DFT results

When Ti5N4 [I4/m] (no spin) is calculated with DFT-r2SCAN, the incompressibility is 242 GPa.

We ran DFT-r2SCAN on rhombohedral Rb2K4CdP2Te [R-3m, no. 166] and found that its E_f is -0.69 eV/atom.

When orthorhombic NaBiTc2O6 [Pmn2_1, no. 31] is calculated with r2SCAN+rVV10, the modulus of rigidity is 78 GPa and the Young's modulus is 205 GPa.

We ran DFT-r2SCAN on ZnOs2O6 [P42/mnm] and found that its V/N is 10.8 Å³/atom.